oxygen vacancy with added hydrogen near the interface between SiO2 and (001) silicon, distance from interface 1 into the Si: 0.3 Å by r2SCAN (remark: one site in one model; its depth differs with its charge; the same calculation in HSE06 missed its lab check) => transition level above valence band of Si (+1/0) 0.42 eV
bare tetragonal SrTiO3(001), TiO2-ended, ordered monolayer of the amine C18H39N (R-NH2 → RNH2*, R = octadecyl) by optB88-vdW on rev-vdW-DF2 geometries (remark: not checked against measurements; a small difference, which magnifies errors) => reaction energy per added molecule (on going from 3.30 to 4.95 per nm², negative if favourable) -2.9 eV
AlN(10-10), with one NH2 on each top Al and one H on each top N, surface N atom (bonded to Al, and to Ta of the adsorbate; accepting 2 H bonds from N; level with the adsorbate-free surface's top heavy atom) beside the adsorbed product of the step N-H* + N-Ta(NH2)4* → (N)2Ta(NH2)3* + NH3 (earlier: TaCl5 binds at N-H and loses Cl as HCl, then NH3 replaces the grafted group's Cl with NH2, releasing HCl (four times)), coverage 1.08 per nm² by PBEsol ΔSCF on r2SCAN+rVV10 geometries (remark: its lab check passed, but had no case like this; one NH2 had gained or lost an atom beforehand, which the equation doesn't show; the product may have lower forms) => core-level N 1s binding energy (from the vacuum level of the adsorbate-free surface, calibrated to one measured line) 400.10 eV, core-level N 1s binding-energy shift (relative to the substrate's own line) -0.84 eV
ScAl in Pm-3m, cubic, tantalum diffusion via vacancies, occupying the Sc lattice site, associated with a missing Sc atom by r2SCAN => Bader charge of Ta (at the transition state) -1.34 e, magnetic moment of Ta (at the transition state) 0.42 μB, relaxation volume (at the transition state) -12.8 Å³, shortest Ta-Al distance (at the transition state) 2.69 Å, shortest Ta-Sc distance (at the transition state) 2.92 Å
InGaZnO4 (amorphous, low density, 5.53 g/cm³), O atom (bonded to 1 In, 1 Ga and 1 Zn; 3.84 Å from the defect) at interstitial H (charge +1; as a hydroxyl; nearest metals Zn at 2.4 Å, Ga at 2.7 Å, Zn at 2.8 Å, Ga at 2.8 Å and Zn at 2.9 Å) by r2SCAN (remark: not checked against measurements; a learned potential made the glass; without the cell's charged background, about 0.2 eV higher per unit of positive charge; with the core hole its sign may differ) => initial-state O 1s binding-energy shift (relative to its element's mean in the defect-free film) 0.19 eV, initial-state O 1s binding-energy shift (relative to the same atom without the defect) 0.03 eV
HfN in Fm-3m, cubic, V_Hf–C complex, C with 1 N in its coordination shell, host N pushed out of the lattice sites by PBEsol on rescaled r2SCAN geometries (remark: not checked against measurements) => binding energy of interstitial C to the vacancy (positive if they attract, without zero-point energy) 0.88 eV, binding energy of interstitial C to the vacancy (positive if they attract, with zero-point energy from r2SCAN) 0.84 eV
MgZn7Se8 in F-43m, cubic, titanium dopant on a zinc site (TiZn), alloy with ordered site occupancy, 4b crystallographic site with 4 adjacent selenium atoms, 2.47 Å away on average by r2SCAN with HSE06 band edges (remark: this method missed its lab check on levels) => zero phonon line (hole capture at charge 0) 1.53 eV, relaxation energy (hole capture at charge 0) 0.33 eV, mean phonon energy (hole capture at charge 0) 22 meV, lower bound on the Huang Rhys factor (hole capture at charge 0) 14.9, classical barrier to nonradiative capture (hole capture at charge 0) 1.07 eV, emission width at 300 K (hole capture at charge 0) 0.32 eV
fcc Cu(111) / 1 atomic plane of rock-salt TiN(001) / fcc Cu(111) junction, stack listed bottom to top, 5:3:5 surface unit cells, maximum strain 2.3%, twist between close-packed rows of successive crystals 14° then 14°, leads aligned by r2SCAN (remark: this method missed its lab check; an idealized interface) => work of adhesion (between the lower Cu and the TiN) 1.67 J/m²